Calculated properties

Li$_{2}$MnCl$_{4}$ (I$\bar{4}$, #82), moments aligned in the same direction; BEEF-vdW; magnetization M 0.71 Bohr magnetons per atom
Re$_{6}$IrCo (P4/mmm, #123); r2SCAN; ΔH$_{f}$ -0.01 eV per atom
CsK$_{2}$MnSe$_{4}$ (I$\bar{4}$2m, #121), spin spiral, turn angle 120°; AM05; highest spin magnetic moment among all atomic sites 1.837 Bohr magnetons; energy difference ΔE with respect to the FM-initialised solution -4.038 meV per Mn atom
AmI2 (P21/c); EV93; highest spin magnetic moment among all atomic sites 6.903 Bohr magnetons
P$_{4}$SeO$_{7}$ (P$\bar{1}$, #2); r2SCAN+D3(BJ) (remark: doubtful); hole conductivity effective mass (directional harmonic mean) 2.178 mₑ
Ba5YC6 (C2/m), -0.75% uniaxial strain along [010]; PBEsol; density of states N(E) averaged over approximately E$_{F}$ ± 0.4 eV 1.145 states/eV per atom; elastic strain energy 0.150 meV/atom; uniaxial stress (+ tensile, − compressive) -0.209 GPa
CaCd$_{2}$SSe$_{2}$ (Imm2, #44); PBEsol; static ε$_{r}$ 9.0
CH$_{7}$F$_{5}$N$_{6}$O$_{2}$S (P$\bar{1}$, #2), 2 GPa; rVV10; lowest optical phonon frequency at Γ (imaginary shown as negative) 50.17 1/cm
Mn$_{4}$FePtPd$_{4}$ (P4mm, #99); PBEsol (remark: not the ground state); transverse sound velocity v$_{t}$ of the polycrystalline aggregate 2.447 km/s; Θ$_{D}$ (elastic) 338.2 K
K$_{2}$BaCd$_{2}$Se$_{4}$ (C2/m, #12); PBEsol; modulus of rigidity (Hill average) 8.94 GPa; Hill Young's modulus E$_{H}$ 22.87 GPa; ν (Hill average) 0.279; longitudinal sound speed in the polycrystalline material 2.585 km/s; transverse sound velocity v$_{t}$ of the polycrystalline aggregate 1.431 km/s
TlNO$_{2}$ (P3$_{1}$21, #152), ε$_{biax}$ = +1.2% in the (0001) plane; HSE06; strain perpendicular to the (0001) plane -1.020 %
AlGa$_{4}$NP$_{4}$ (R3m, #160); rMS-RPBEl; calculated minimum direct band gap 0.461 eV
Ta4CoNi3Si4 (Pmm2); r2SCAN+rVV10; calculated VBM–CBM gap 0.00 eV
LaFeO$_{3}$ (Imma, #74), ε$_{biax}$ = +0.8% in the (001) plane; r2SCAN; cell parameter a 5.582 Å; unit-cell parameter b 7.935 Å; unit-cell edge length c 5.577 Å; ρ$_{calc}$ 6.527 g/cm3; mean nearest-neighbour (NN) spacing 2.086 Å; shortest La–neighbor distance in the first coordination shell 2.362 Å; vs expt.: unstrained LaFeO3 (orthorhombic, Pnma): density 6.63 g/cm³
ramsdellite TiO$_{2}$ (Pnma, #62), uniaxial [001] strain of +1.2%; HSE06; calculated VBM–CBM gap 4.13 eV; vs expt.: unstrained TiO2 (phase not stated): band gap 3.2 eV (bulk)
SrZrSb (I4/mmm, #139), ε$_{biax}$ = +1.2% in the (001) plane; r2SCAN; cell parameter a 4.544 Å; unit-cell edge length c 17.55 Å; ρ$_{calc}$ 5.512 g/cm3; mean nearest-neighbour (NN) spacing 3.175 Å; shortest Sb–neighbor distance in the first coordination shell 3.092 Å; longest center-to-vertex distance in the Sb coordination polyhedron 3.658 Å
AgAu$_{2}$Pb (Cmc2$_{1}$, #36), ε$_{biax}$ = -0.75% in the (100) plane; MACE-MPA-0 (machine-learned potential); volume per atom 21.8 Å3/atom
Si$_{2}$HCl$_{5}$ (P2$_{1}$/c, #14), 0.5 GPa; rVV10; calculated minimum direct band gap 4.628 eV
Sb$_{8}$Te$_{3}$ (R$\bar{3}$m, #166); optPBE-vdW; ΔH$_{f}$ -0.06 eV per atom
Ru$_{3}$Ir$_{2}$Ni$_{2}$ (R$\bar{3}$m, #166), ε$_{biax}$ = +1% in the (10$\bar{1}$0) plane; PBEsol; volume per atom 13.1 Å3/atom
InPS$_{2}$Se$_{2}$ (P1, #1); TASK (remark: doubtful); hole conductivity effective mass (directional harmonic mean) 0.812 mₑ
KRuO$_{3}$ (P2$_{1}$/c, #14), ε$_{biax}$ = -0.5% in the (001) plane; B1WC; magnetization M 0.20 Bohr magnetons per atom
IrNi$_{3}$Si$_{2}$ (P$\bar{6}$m2, #187); rSCAN; calculated VBM–CBM gap 0.00 eV
tetragonal CaTiO$_{3}$, +0.75% shear, axes [100] and [001]; HSE06; calculated minimum direct band gap 3.835 eV; elastic strain energy 0.218 meV/atom; shear stress component 0.920 GPa; vs expt.: unstrained CaTiO3 (orthorhombic perovskite, Pnma): smallest direct gap 3.5 eV (Gamma-Gamma, approximate)
Ta$_{2}$Nb$_{7}$ (C2/m, #12), 8 GPa; HSE06; calculated VBM–CBM gap 0.00 eV
Ba2CdSb2 (Cmc21); SevenNet-l3i5 (machine-learned potential); volume per atom 39.8 Å3/atom
Cd$_{4}$PbTe$_{5}$ (R$\bar{3}$m, #166); r2SCAN; cell parameter a 4.356 Å; unit-cell edge length c 53.51 Å; ρ$_{calc}$ 7.334 g/cm3; mean nearest-neighbour (NN) spacing 3.059 Å; shortest Cd–neighbor distance in the first coordination shell 3.031 Å; longest center-to-vertex distance in the Cd coordination polyhedron 3.075 Å
Lu$_{2}$Zr$_{2}$S$_{7}$ (Fd$\bar{3}$m, #227); MS0 (remark: doubtful); hole conductivity effective mass (directional harmonic mean) 0.511 mₑ
PbBiAsS$_{5}$ (P$\bar{1}$, #2); SevenNet-0 (machine-learned potential); ΔH$_{f}$ -0.24 eV per atom
In8As7Sb (I-42m); r2SCAN; volume per atom 29.3 Å3/atom
Cs$_{2}$RbNbOF$_{5}$ (I4mm, #107), (100) biaxial strain, ε$_{∥}$ = +2%, ε$_{⊥}$ = 0; r2SCAN; density of states N(E) averaged over approximately E$_{F}$ ± 0.2 eV 0.555 states/eV per atom; elastic strain energy 2.871 meV/atom; avg. in-plane stress (+ = tension) 1.392 GPa
WRu$_{6}$Ti$_{5}$ (Cmmm, #65); PET-OMat-S (machine-learned potential); volume per atom 14.7 Å3/atom